First-principles data

1. diamond cubic Si (Fd-3m), V_Si-Sb_Si pair, -2 charge state, S = 1/2, near-D3d symmetry: DD-PBE0 on HSE06 geometries (remark: probably depends on the cell's size; sensitive to the k-mesh) net spin on all the Sb atoms 0.07 electrons, net spin on all the Si atoms 0.93 electrons